Computed values

With r²SCAN, we obtain for orthorhombic KCdPdF6 (Imma, no. 74) an average QTAIM atomic volume of K of 20.8 Å^3, an average QTAIM atomic volume of Cd of 14.4 Å^3, an average QTAIM atomic volume of Pd of 12.7 Å^3 and an average QTAIM atomic volume of F of 14.8 Å^3.